Simulation summary

## (V_O + H) near the interface of amorphous SiO2 with overlying monoclinic HfO2(001), distance from interface 1 into the amorphous SiO2: 2.0 Å
HSE06 results
remark: one site in one model; the passivant doesn't stay bonded at the defect; includes a wider rearrangement of the stack; this method missed its lab check
thermodynamic transition level ε(+3/+1) referenced to the valence band maximum of monoclinic HfO2: 2.75 eV